Calculated properties

(2×2)-O_hcp/Ru(0001) at θ_O = 0.25, Ti atom (bonded to 4 F, and to O of the surface) of intact adsorbed TiF4, adsorption density 0.99 nm⁻² by r2SCAN ΔSCF on r2SCAN+rVV10 geometries (remark: its lab check passed, but had no case like this; its calibration, in a metal, may not carry over; a bond of the surface opens; less sure for a transition metal in a compound) => Ti 2p3/2 BE (vs. E_F, one-point calibration to experiment) 456.61 eV
orthorhombic Hf0.5Zr0.5O2 slab between the (111) surfaces of two TiN electrodes, Ti atom (bonded to 4 N at 2.07 to 2.15 Å and 1 O at 2.14 Å; bonded to the added N; in the electrode's outer plane that the polarization points towards) at interstitial N (1.4 Å outside the electrode's outer plane that the polarization points towards) in a stack by PBEsol ΔSCF on r2SCAN geometries (remark: atoms' shifts narrowly missed their lab check; one small model of the interface; the stack's own moments are left out) => Fermi-level-referenced Ti 2p3/2 binding energy (calibrated with one measured line) 455.22 eV, Ti 2p binding energy shift with respect to the average peak position within the electrode without the defect -0.34 eV, initial-state component of the Ti 2p binding-energy shift, referenced to the average peak position inside the electrode in the defect-free structure -0.42 eV, screening contribution to the Ti 2p binding-energy shift, referenced to the average inside the electrode of the defect-free stack 0.08 eV
bare, unpassivated (001) surface of the C54 polymorph of TiSi2, surface Ti atom (bonded to 8 Si, and to N of the adsorbate; 0.1 Å above the adsorbate-free surface's top heavy atom; one of 2 alike) beside intact adsorbed HfCp(NMe2)3, adsorption density 0.64 nm⁻² by r2SCAN ΔSCF on r2SCAN+rVV10 geometries (remark: its lab check passed, but had no case like this; the thin slab distorts; the surface is metastable, as it has a lower form; partly dissociated, with a bond stretched by over 18%; its calibration, in a metal, may not carry over; at best metastable, as a reacted form is lower) => Ti 2p3/2 BE (vs. E_F, one-point calibration to experiment) 454.10 eV
bare TiN (100) substrate, surface Ti atom (bonded to 5 N, and to Cl of the adsorbate; 0.1 Å above the adsorbate-free surface's top heavy atom) beside the adsorbed product of the step BCl3 → BCl2* + Cl*, adsorption density 0.86 nm⁻² by RPBE ΔSCF on r2SCAN+rVV10 geometries (remark: its lab check passed, but had no case like this; its calibration, in a metal, may not carry over; the product may have lower forms) => Ti 2p3/2 BE (vs. E_F, one-point calibration to experiment) 455.20 eV
hydroxylated anatase TiO2 (001) facet with 4.7 singly coordinated OH groups per nm², Ti atom (in C8H20N2Ti; bonded to 2 N, and to 2 O of the surface) of the adsorbed product of the step O-H* + O-Ti(NEt2)3* → (O)2Ti(NEt2)2* + HNEt2 (earlier: Ti(NEt2)4 binds at O-H and loses NEt2 as HNEt2), adsorption density 0.78 nm⁻² by r2SCAN ΔSCF on r2SCAN+rVV10 geometries (remark: its lab check passed, but had no case like this; the real surface's full reconstruction is left out; its calibration, in a metal, may not carry over; the product may have lower forms; less sure for a transition metal in a compound) => binding energy E_b of the titanium 2p3/2 level with respect to the vacuum level of the surface without adsorbates (calibrated to one measured line) 461.88 eV
bare Ir(111), Ti atom (bonded to 4 I, and to 4 Ir of the surface) of intact adsorbed TiI4, coverage 0.98 per nm² by PBEsol ΔSCF on r2SCAN+rVV10 geometries (remark: its lab check passed, but had no case like this; partly dissociated, with a bond stretched by over 18%; its calibration, in a metal, may not carry over; at best metastable, as a reacted form is lower; less sure for a transition metal in a compound) => Ti 2p3/2 BE (vs. E_F, one-point calibration to experiment) 454.46 eV
TiN(001)/a-ZrO2/TiN(001) MIM structure with 5.2 added oxygen atoms per nm², Ti atom (bonded to 5 N at 1.92 to 2.14 Å; 2.2 Å from the defect's centre; 0.3 Å into the electrode from the electrode's outer plane) at an O vacancy (1.9 Å into the amorphous ZrO2 from the electrode's outer plane) in a stack by LAK ΔSCF on r2SCAN geometries (remark: atoms' shifts narrowly missed their lab check; one small model of the interface; a lower structure may be missing) => Fermi-level-referenced Ti 2p3/2 binding energy (calibrated with one measured line) 455.20 eV, Ti 2p binding energy shift with respect to the average peak position within the electrode without the defect 0.23 eV
pristine titanium (0001) substrate, surface Ti atom (bonded to H and 9 Ti; level with the adsorbate-free surface's top heavy atom; one of 2 alike) beside reacted MeOH (split into CH3O (on Ti) and H (on Ti)), adsorption density 0.84 nm⁻² by r2SCAN ΔSCF on r2SCAN+rVV10 geometries (remark: its lab check passed, but had no case like this; other products may be lower) => Ti 2p3/2 BE (vs. E_F, one-point calibration to experiment) 453.66 eV, Ti 2p3/2 binding energy shift relative to the substrate peak -0.07 eV, initial-state component of the Ti 2p3/2 binding energy shift with respect to the substrate line 0.07 eV, final-state contribution to the Ti 2p3/2 core-level shift relative to the substrate peak -0.14 eV
amorphous HfO2 sandwiched between TiN(001) electrodes, Ti atom (bonded to 1 H at 1.76 Å and 5 N at 2.03 to 2.15 Å; bonded to the added H; in the electrode's outer plane) at interstitial H (1.6 Å into the amorphous HfO2 from the electrode's outer plane) in a stack by LAK ΔSCF on r2SCAN geometries (remark: atoms' shifts narrowly missed their lab check; one small model of the interface; the stack has a lower, rebuilt form; includes a wider rearrangement of the stack; atoms move off their sites) => Fermi-level-referenced Ti 2p3/2 binding energy (calibrated with one measured line) 454.78 eV, Ti 2p binding energy shift with respect to the average peak position within the electrode without the defect -0.28 eV
bare monoclinic-phase HfO2 (-111) substrate, Ti atom (in C9H21O3Ti; bonded to 3 O, and to 2 O of the surface) of the adsorbed product of the step Ti(OiPr)4 → Ti(OiPr)3* + OiPr*, adsorption density 0.76 nm⁻² by PBEsol ΔSCF on r2SCAN+rVV10 geometries (remark: its lab check passed, but had no case like this; its calibration, in a metal, may not carry over; the product may have lower forms; less sure, as electrons probably drifted into a level that the hole pulls down; less sure for a transition metal in a compound) => binding energy E_b of the titanium 2p3/2 level with respect to the vacuum level of the surface without adsorbates (calibrated to one measured line) 462.48 eV
(001)-oriented monoclinic HfO2 between (001)-oriented Ti3AlC electrodes, Ti atom (bonded to 1 C at 2.12 Å, 1 Cl at 2.43 Å, 4 Al at 2.64 to 3.09 Å and 1 Hf at 3.24 Å; bonded to the added Cl; in the electrode's outer plane) at Cl on O's site (2.2 Å into the monoclinic HfO2(001) from the electrode's outer plane) in a stack by PBEsol ΔSCF on r2SCAN geometries (remark: atoms' shifts narrowly missed their lab check; one small model of the interface; the stack's own moments are left out) => Fermi-level-referenced Ti 2p3/2 binding energy (calibrated with one measured line) 454.58 eV, Ti 2p binding energy shift with respect to the average peak position within the electrode without the defect -0.01 eV, initial-state component of the Ti 2p binding-energy shift, referenced to the average peak position inside the electrode in the defect-free structure 0.09 eV, screening contribution to the Ti 2p binding-energy shift, referenced to the average inside the electrode of the defect-free stack -0.10 eV